Calculations on one magnesium atom on free-standing monolayer 1H-TaS₂ with one tantalum vacancy with RPBE on rev-vdW-DF2 geometries (remark: the same calculation in r2SCAN+rVV10 missed its lab check) yield a binding energy at the global-minimum site with respect to the free atom, positive if bound of 4.62 eV and an energy change from an adatom on the pristine sheet to the most stable site of -2.57 eV.

Calculations on [SbCl₄(H₂O)]⁻ in aqueous solution (square pyramidal, singlet) with ωB97M-V/SMD//B3LYP-D4 with 12 explicit outer waters yield a total charge on the outer waters from IAO population analysis of -0.12 e.

With r2SCAN+rVV10, we obtain for the reaction AsH3 → AsH2* + H* (opening one of the surface's Si-Si bonds) on Si(100) (2×1) reconstructed surface with every dimer atom capped by one Cl (in-plane cell area 1.18 nm²) (remark: not checked against measurements) a reaction energy with the products still adsorbed, referenced to the separated reactants of 0.30 eV.

With r2SCAN+rVV10//rev-vdW-DF2, we obtain for the reaction CH* → C* + H* on Si-terminated PtSi(011) (axes b < a < c) (remark: the same calculation in rev-vdW-DF2 missed its lab check; the surface itself rearranges) a reaction barrier measured from the adsorbed reactant of 2.27 eV.

Calculations on an O atom (neighbours Ga at 1.84 Å (which has 4 O), Zn at 1.91 Å (4 O), Zn at 1.98 Å (4 O); 2.44 Å from the defect) at interstitial H (charge 0; as H on metal; nearest metals Zn at 1.7 Å, Zn at 1.8 Å, Ga at 3.1 Å, Ga at 3.2 Å and Zn at 3.7 Å) in amorphous In-Ga-Zn-O (In:Ga:Zn = 1:1:4) with r²SCAN (remark: a learned potential made the glass; the structure isn't a minimum in HSE06; this form is never the stable one in HSE06) yield a contact hyperfine parameter for O-17 of -36.6 MHz, an oxygen-17 principal hyperfine parameter A of smallest magnitude of -18.0 MHz, an intermediate-magnitude principal value of the ¹⁷O hyperfine tensor of -18.1 MHz and a principal ¹⁷O HFCC (largest in magnitude) of -73.6 MHz.

Calculations on Si–Ge bond cleavage in Si(GeH₃)(OH)₂-GeH₃ (a cluster model of SiGe) by HF together with H₃O⁺ in aqueous solution (associative mechanism, 3 additional explicit waters, preformed etchant complex at 1 mol/L) with ωB97M-V/SMD//B3LYP-D4 (remark: this method missed its lab check) yield a Gibbs free energy of the reactant complex relative to the separated reactants at 25 °C of 17.6 kJ mol⁻¹, a free energy of TS1 (Si–F formation with H transfer) relative to the isolated reactants at 25 °C of 65.6 kJ mol⁻¹, a relative Gibbs energy of intermediate 1 (adduct, 25 °C, separated reactants = 0) of 60.4 kJ mol⁻¹, a ΔG_TS2 relative to the free reactants (Si-Ge breaking, T = 25 °C) of 69.8 kJ mol⁻¹, a G(INT2) − G(separated reactants) at 25 °C (bond broken, new group on the center) of 58.6 kJ mol⁻¹ and a ΔG of the product complex vs. separated reactants (25 °C) of -98.3 kJ mol⁻¹.

Calculations on antipolar o-HfO₂ (Pbca) doped with 6.25 cat.% Nb and with N on 3.12% of the anion sites (σ = 0, single SQS configuration, Hf₃₀Nb₂O₆₂N₂) with r2SCAN+rVV10 yield an effective coordination number of Nb of 6.2, a mean bond length at Nb sites of 2.058 Å, an effective coordination number of Hf of 6.9, a mean bond length at Hf sites of 2.135 Å, an effective coordination number of N of 2.9 and a mean bond length at N sites of 2.018 Å.

Calculations on atomic O adsorbed on fluorinated α-Al2O3(0001), with 15.3 bridging F per nm² (coverage 0.73 per nm², reacted: OF (with F from the surface, on Al)) with ωB97M-V//r2SCAN+rVV10 (remark: not checked against measurements; other products may be lower) yield a ΔE_ads, reactive, from the gas phase (exothermic < 0) of -0.12 eV.

Calculations on the reaction Ni(CO)4* → Ni(CO)3* + CO* on Al/Ni-terminated NiAl(110) precovered with 6.4 CO per nm² (0.94 nm² cell) with harmonic transition-state theory on rev-vdW-DF2 (remark: this method missed its lab check on clean surfaces' barriers; may be too fast, as any rise to the separated fragments isn't counted) yield a log10 of the forward rate constant in s⁻¹ at 200 °C of 6.9, a log10 of the forward rate constant in s⁻¹ at 300 °C of 7.6 and a log10 of the forward rate constant in s⁻¹ at 400 °C of 8.0.

With HSE, we obtain for In on As's site in monoclinic As2Se3 in P21/c (on the 4e site with 3 Se neighbours at a mean 2.42 Å, with the pure elements as reservoirs) (remark: not checked against measurements) a defect formation energy E^f for a mid-gap Fermi level of -0.51 eV, a favored charge state for the Fermi level at the gap center of 0.00 e and an E_form at the VBM (q = 0) of -0.51 eV.

With r2SCAN+rVV10, we obtain for the reaction O-Hf(NEt2)3* → O-HfH(NEt2)2* + EtN=CHMe (β-hydride elimination; following O-H* + Hf(NEt2)4 → O-Hf(NEt2)3* + HNEt2; the grafted Hf is bonded to one O and one OH of the surface) on alpha-cristobalite SiO₂ (101) surface, single silanol coverage 4.9 /nm² (in-plane supercell area 1.63 nm²) (remark: not checked against measurements) an energy barrier of 1.86 eV.

Calculations on an isolated slab with 6 metal-atom layers built from bulk ferroelectric Pca21 HfO₂ in the (100) orientation (polar axis c, 1×2 cell, bare, doped with 1 Si for Hf per 51 Å² cell, dopants in the middle layers) with r2SCAN+rVV10 (remark: not checked against measurements; includes the doped film's leaving its phase) yield an average effective coordination number of Si of 4.0, a mean distance from Si to its bonded neighbours of 1.663 Å, a mean net atomic charge of Si from Bader analysis of 3.21 e and a mean per-bond change in bond vector at large distances from the dopants of 0.30 Å.

With ωB97M-V//ωB97X-D3(BJ), we obtain for the gas-phase dissociative electron attachment e⁻ + Sn(SH) → Sn⁻ + SH (remark: not checked against measurements) a thermochemical onset at 0 K of 1.86 eV.

Calculations on a Ga atom (bonded to 4 O; 2.22 Å from the defect) at interstitial H (charge -1; as a hydroxyl; nearest metals Ga at 2.2 Å, Ga at 2.3 Å, Ga at 2.6 Å, Zn at 2.7 Å and Ga at 2.8 Å) in amorphous InGaZnO4 (cooled at 270 K/ps) with HSE06 on r2SCAN geometries (remark: such values missed their lab check; a learned potential made the glass; metals trap two of the electrons, and in HSE06 such forms are almost never as stable as charge +1; includes a lasting rearrangement of the glass) yield a ⁷¹Ga quadrupolar coupling constant C_Q of 10.5 MHz.

With r²SCAN, we obtain for a Zn atom (neighbours O at 1.97, 2.00, 2.03 and 2.08 Å; nearest metal Ga at 3.02 Å; 4.73 Å from the defect) at an O vacancy (charge +1; the missing O was bonded to 1 Ga and 3 Zn; nearest metals Zn at 1.7 Å, Zn at 1.9 Å, Zn at 2.2 Å, Zn at 2.9 Å and Ga at 2.9 Å) in amorphous In-Ga-Zn-O (In:Ga:Zn = 1:3:6) (remark: not checked against measurements; a learned potential made the glass; the isotropic part lacks core polarization; this form is never the stable one in HSE06) an A_iso(⁶⁷Zn) of 10.9 MHz, a principal ⁶⁷Zn HFCC (smallest in magnitude) of 10.5 MHz, an intermediate-magnitude principal value of the ⁶⁷Zn hyperfine tensor of 10.7 MHz and a largest-magnitude ⁶⁷Zn A-tensor principal component of 11.5 MHz.

Calculations on Nᵢ in monoclinic HfO₂ in No. 14 (defect charge 0, O site with CN = 3, C1 point symmetry) with PBEsol at r2SCAN's lattice yield a N–O bond length at the defect of 1.396 Å.